## Hf₂ZrNi₄As₄ (I-42m, tetragonal)
PBEsol results
lowest optical phonon frequency at Γ (imaginary shown as negative): 94.91 cm-1

## LaSH (P-6m2, hexagonal)
r²SCAN results
lowest optical phonon frequency at Γ (imaginary shown as negative): 200.9 cm-1

## Sr2ZnNSb (P21/m)
SevenNet-0 (machine-learned potential) results
lowest optical phonon frequency at Γ (imaginary shown as negative): 45.87 cm-1

## Nb₆FeSb₂ (P-62m, hexagonal)
MACE-MPA-0 (machine-learned potential) results
lowest optical phonon frequency at Γ (imaginary shown as negative): 49.76 cm-1

## C₄H₁₄Br₂CoN₂O₆ (P2₁/c, monoclinic), on the lattice of C4H14Cl2CoN2O6
PBEsol results
lowest optical phonon frequency at Γ (imaginary shown as negative): 37.85 cm-1

## Zr2VAg (P4/mmm)
MACE-MPA-0 (machine-learned potential) results
lowest optical phonon frequency at Γ (imaginary shown as negative): 86.32 cm-1

## FeNiCo₁₆ (C2/m, monoclinic)
EAM (force field) results
lowest optical phonon frequency at Γ (imaginary shown as negative): 123.2 cm-1

## MgBe₃SeTe₃ (R3m, rhombohedral)
PET-MAD-S 1.6+D3(BJ) (machine-learned potential) results
lowest optical phonon frequency at Γ (imaginary shown as negative): 43.38 cm-1

## Sn₂InTe₄ (P2/m, monoclinic)
MACE-MPA-0 (machine-learned potential) results
lowest optical phonon frequency at Γ (imaginary shown as negative): 27.88 cm-1

## HgSnBi (I4mm, tetragonal)
PBEsol results
remark: doubtful: it relaxed to a cell whose proportions differ from the given one's by over 8%
lowest optical phonon frequency at Γ (imaginary shown as negative): 22.96 cm-1

## La₂AuCdSi₂ (P-6m2, hexagonal)
SevenNet-0 (machine-learned potential) results
lowest optical phonon frequency at Γ (imaginary shown as negative): 55.68 cm-1

## Ru₃Ga₂B₂ (Cmmm, orthorhombic)
PBEsol results
lowest optical phonon frequency at Γ (imaginary shown as negative): 55.50 cm-1

## W₃Ru₄Ti (I4/mmm, tetragonal)
HISS results
lowest optical phonon frequency at Γ (imaginary shown as negative): 76.15 cm-1

## HfZrPtCo (F-43m)
PBEsol results
lowest optical phonon frequency at Γ (imaginary shown as negative): 39.90 cm-1

## HgCdZn₂TeSe₃ (Pm, monoclinic)
SevenNet-0 (machine-learned potential) results
lowest optical phonon frequency at Γ (imaginary shown as negative): 18.18 cm-1

## BaAl₂Sn₂O₈ (P-3, trigonal)
SevenNet-l3i5 (machine-learned potential) results
lowest optical phonon frequency at Γ (imaginary shown as negative): 57.46 cm-1

## Fe₅Co₄Ni (P4/mmm, tetragonal)
EAM (force field) results
lowest optical phonon frequency at Γ (imaginary shown as negative): 88.09 cm-1

## CSe2 (P42/mnm), at 3 GPa
HSE06+D3 results
lowest optical phonon frequency at Γ (imaginary shown as negative): 46.61 cm-1

## Nb₂TaAl (P4/mmm, tetragonal)
PET-OMat-S (machine-learned potential) results
lowest optical phonon frequency at Γ (imaginary shown as negative): 145.5 cm-1

## Pt₂GaS₃ (Cm, monoclinic)
MACE-MPA-0 (machine-learned potential) results
lowest optical phonon frequency at Γ (imaginary shown as negative): 48.87 cm-1

## ScInO₃ (R-3, rhombohedral)
PBEsol results
lowest optical phonon frequency at Γ (imaginary shown as negative): 126.1 cm-1
average high-frequency dielectric constant: 4.419
isotropically averaged refractive index n(λ → ∞): 2.102
birefringence (ne − no): -0.163

## Ag₂B (P6₃/mmc, hexagonal)
PBEsol results
lowest optical phonon frequency at Γ (imaginary shown as negative): 60.70 cm-1

## Rh2Ni7 (Fmmm)
r²SCAN results
lowest optical phonon frequency at Γ (imaginary shown as negative): 145.5 cm-1

## TaW₂BC (Pmc2₁, orthorhombic)
PBEsol results
lowest optical phonon frequency at Γ (imaginary shown as negative): 70.63 cm-1